Simulation summary

Al4 As4 Se1 Zn1 (R3m), T/K = 300
functional: r2SCAN
frequency below which heat is carried in 100 nm grains (50%): 97 cm-1
frequency below which heat is carried in 100 nm grains (90%): 153 cm-1

matlockite-type SrClF, p-type transport
functional: r²SCAN+SOC
remark: The holes are so heavy that they may hop rather than move in bands, which the calculation assumes
Seebeck coefficient at 300 K (doping 1e+18 per cm³): 734 μV/K
Seebeck coefficient at 300 K (doping 1e+19 per cm³): 536 μV/K
Seebeck coefficient at 300 K (doping 1e+20 per cm³): 340 μV/K
Seebeck coefficient at 300 K (doping 1e+21 per cm³): 165 μV/K

Bi2 Co1 O6 (P321)
functional: r²SCAN+U
remark: has imaginary modes; without LO-TO splitting
top optical phonon: 631 cm-1

AgAsSe2 (R-3m)
functional: r2SCAN
nearest neighbours (As–Se): 2.73 Å
nearest neighbours (Ag–Se): 2.83 Å